PBE+U gives the calcium vanadium aluminum oxide CaV$_{2}$Al$_{2}$O$_{7}$ (C2/c, monoclinic) an atomic volume of 14 Å3/atom.
PET-OMat-S (machine-learned potential) predicts that the titanium cobalt silicide TiCoSi (P$\bar{6}$2m, hexagonal) (biaxial ε$_{∥}$ = -3%, (0001) plane) has an atomic volume of 13 Å3/atom.
DFT-PBE predicts that the lead bismuth tantalum sulfide Pb$_{2}$BiTaS$_{6}$ (C2/m, monoclinic) has an atomic volume of 26 Å3/atom.
vdW-DF-cx predicts that Zn4SSe2Te (Pmm2) (+1% uniaxial strain along [100]) has an atomic volume of 23 Å3/atom.